{"formula": "Fe7Al2", "sg": "P-3m1", "case": "neutral Al vacancy, 36-atom cell", "xc": "PBEsol", "average outward displacement of the defect's nearest neighbors [Å]": -0.070, "max. displacement of host atoms [Å]": 0.384}
{"formula": "Bi₂CaIn₂Sn", "sg": "Pmc2₁, no. 26", "xc": "r²SCAN", "V/N [Å^3/atom]": 30.8}
{"formula": "NbVC", "sg": "C2/m", "case": "neutral Nb-on-V antisite, 36-atom cell, from the pure elements", "xc": "r²SCAN", "defect formation enthalpy ΔHf [eV]": -0.18}
{"formula": "Hf2TeS3", "sg": "P-3m1", "xc": "HSE06+D3(BJ)", "theoretical band gap [eV]": 0.71}
{"formula": "BeCl₃Tl(001) surface", "sg": "C2/m, no. 12", "case": "10.5 Å film", "xc": "HSE06", "CBM depth below vacuum [eV]": 2.39}
{"formula": "Ge₃La₄", "sg": "I4̄3d, no. 220", "xc": "HSE12", "remark": "doubtful", "DOS within ~0.4 eV of EF [states/eV per atom]": 0.263}
{"formula": "Ge₄Se₅Sn₄Te₃", "sg": "Pm, no. 6", "case": "ultrathin sheet, 1 layer", "xc": "r²SCAN+rVV10", "remark": "doubtful: the cells may differ in a second way, such as a distortion that only some of them made, so their differences needn't come from the stated change", "electron effective mass m* [m_0]": 0.22}
{"formula": "O₄SiZr", "sg": "I4₁/amd, no. 141", "case": "substitutional Ru impurity at the Si site, 1 in 8", "xc": "r²SCAN", "unit-cell parameter a [Å]": 6.637, "cell parameter along the c axis [Å]": 6.083, "average bond length at the dopant site (4 nearest neighbors) [Å]": 1.850, "ΔV/V (per-atom volumes) [%]": 1.976}
{"formula": "GaAl6As7", "sg": "I-4m2", "case": "neutral As vacancy (site 1 of 4), 28-atom cell, from the pure elements", "xc": "HSE06", "remark": "doubtful: it includes the strain energy of another functional's geometry", "defect formation enthalpy ΔHf [eV]": 3.76}
{"formula": "CdTe₆Zn₅", "sg": "P4̄m2, no. 115", "case": "substitutional Ga impurity at the Zn site (site 3 of 3), 1 in 10", "xc": "r²SCAN", "theoretical widest band gap in the vicinity of the Fermi level [eV]": 1.108, "theoretical electronic gap between occupied and empty levels [eV]": 0.000}
{"formula": "CdHg₂S₂Se", "sg": "C2, no. 5", "case": "neutral vacant S site, 24-atom cell, from the pure elements", "xc": "rVV10", "defect formation enthalpy ΔHf [eV]": 1.45}
{"formula": "SrCuP", "sg": "P-6m2", "case": "(11-20) surface, 10.1 Å film", "xc": "HSE06", "E_vac − E_VBM [eV]": 3.41}
{"formula": "Rh₄Sb₃Sr₂Y", "sg": "P4̄m2, no. 115", "case": "neutral Sb self-interstitial, 30-atom cell, from the pure elements", "xc": "HSE06", "remark": "doubtful: it includes the strain energy of another functional's geometry", "defect formation enthalpy ΔHf [eV]": 0.73}
{"formula": "AgBiF₄(110) surface", "sg": "I4₁md, no. 109", "case": "10.8 Å film", "xc": "BLYP", "E_vac − E_VBM [eV]": 6.49}
{"formula": "IrNiCu2", "sg": "P4mm", "case": "(110) surface, 5.5 Å film", "xc": "r²SCAN", "work function Φ [eV]": 4.93}
{"formula": "Mg4IrNiIn2", "sg": "P-6m2", "xc": "r²SCAN", "unit-cell parameter a [Å]": 4.569, "cell parameter along the c axis [Å]": 8.348}
{"formula": "As₄CdGeSnZn", "sg": "P1, no. 1", "xc": "r²SCAN+rVV10", "remark": "doubtful: it includes the strain energy of another functional's geometry", "mixing enthalpy with respect to P1 ZnCdGe₂As₄ and P1 ZnCdSn₂As₄ [meV atom⁻¹]": 6.996}
{"formula": "La3CoBi", "sg": "I4/mcm", "xc": "r²SCAN", "DOS within ~0.4 eV of EF [states/eV per atom]": 0.652}
{"formula": "AlCu₂FeO₄(101̄0) surface", "sg": "P3̄m1, no. 164", "case": "12.2 Å film", "xc": "r²SCAN+rVV10", "magnetic moment per atom [μB per atom]": 0.62}
{"formula": "Pt₂Ta(110) surface", "sg": "I4/mmm, no. 139", "case": "4.8 Å film", "xc": "HSE06", "remark": "doubtful: it includes the strain energy of another functional's geometry", "surface energy per unit area [J m-2]": 1.96}
{"formula": "CrSe₆Ta₂", "sg": "C2/m, no. 12", "case": "ultrathin sheet, 2 layers", "xc": "LDA", "magnetic moment per atom [μB per atom]": 0.27}
{"formula": "LiLuS₂", "sg": "R3̄m, no. 166", "xc": "HSE06", "V/N [Å^3/atom]": 19.5}
{"formula": "Hf₃N₄Ti", "sg": "Cmmm, no. 65", "case": "substitutional Zr impurity at the Hf site (site 2 of 2), 8.33% Zr", "xc": "N12", "DOS within ~0.4 eV of EF [states/eV per atom]": 0.397}
{"formula": "Al₄As₃GaSb₂(100) surface", "sg": "I4̄m2, no. 119", "case": "6.2 Å film", "xc": "r²SCAN", "surface energy per unit area [J m-2]": 0.75}